Simulation summary

DFT (PBE) gives SnGeSb4Se8 (Cm) (+1.5% uniaxial strain along [100], other dimensions held) an average nearest-neighbor distance of 2.666 Å, a minimum distance from Sb to its nearest neighbors of 2.627 Å and a longest Sb bond length in the first coordination shell of 3.488 Å.
PBE+D3(BJ) gives WSnS4 (P2/m) an E_form of -0.53 eV/atom.
DFT (PBE) gives HfTa5N6 (P-31m) a mass density of 14.56 g cm⁻³, an average nearest-neighbor distance of 2.245 Å, a unit-cell parameter a of 5.104 Å, a unit-cell parameter c of 5.902 Å and an average nearest-neighbor distance at the 6-coordinate Hf site of 2.272 Å.
DFT (PBEsol) gives Al4Sb3P (P-43m) an E_form of -0.18 eV/atom.
DFT (PBE) gives Rb2BiPb3 (R-3m) (on the lattice of K2BiPb3) a calculated band gap E_g of 0.00 eV.
DFT (PBEsol) predicts that Hf3ZrO8 (Amm2) (-1.5% biaxial strain in the (010) plane) has a unit-cell parameter a of 3.508 Å, a length of lattice vector b of 7.207 Å, a unit-cell parameter c of 10.13 Å, a mass density of 9.787 g cm⁻³, an average nearest-neighbor distance of 2.061 Å and a minimum distance from Hf to its nearest neighbors of 2.049 Å.
DFT (PBE) gives Pd3Fe (Pm-3m) (on the lattice of Co3Fe) a single-crystal elastic constant C12 of 523.0 GPa, a single-crystal elastic constant C44 of 262.5 GPa, a highest spin moment of any atom of 2.871 μ_B, a ν_H of 0.368, a longitudinal sound speed in the polycrystalline material of 7.602 km s⁻¹ and a transverse wave speed c_T in a polycrystalline solid of 3.470 km s⁻¹. When unstrained Pd3Fe (Cu3Au type, Pm-3m) is measured, the ordered moment is 3.1 μB (for Fe, atomically ordered, neutron diffraction).
PET-OMat-S (machine-learned potential) predicts that TiCoSi (P-62m) (-2% uniaxial strain along [1-100]) has an atomic volume of 12.9 Å^3/atom.